Calculated properties

Formula & System & Theory & Shortest Al(adsorbate)-H(surface) bond length [Å] & Largest change in aluminum-carbon bond length on adsorption [Å] \\
\hline
trimethylaluminum, Al(CH3)3, on Ge(111) with a single H atop each top-layer Ge & coverage 0.80 per nm², intact & r2SCAN+rVV10 & 2.00 & 0.010 \\